DFT results

Within r²SCAN+rVV10, the reaction 1/2 F2(g) → F(surface) on clean Ru(0001) surface after uptake of 11.9 F atoms/nm² (simulation cell with a 0.76 nm² cross-section parallel to the surface) (remark: this method missed its lab check) is found to have an avg. reaction energy, zero to current coverage of -3.17 eV and a mean reaction energy between 7.9 nm⁻² and this coverage of -2.96 eV. O3 on aminated m-HfO2(001) (3.8 bridging NH2 and 3.8 bridging OH per nm²) (non-dissociative adsorption, θ = 0.95 nm⁻²) was studied in r²SCAN+rVV10 (remark: the surface is metastable, as it has a lower form; at best metastable, as a reacted form is lower in r2SCAN+rVV10; a bond of the surface opens), where its minimum O-Hf distance between adsorbate O and surface Hf equals 2.12 Å, its minimum O-N distance between adsorbate O and surface N equals 1.44 Å, its minimum H-bond length, surface N-H···O (H···acceptor distance) equals 2.23 Å and its largest adsorption-induced change in O-O bond length equals 0.179 Å.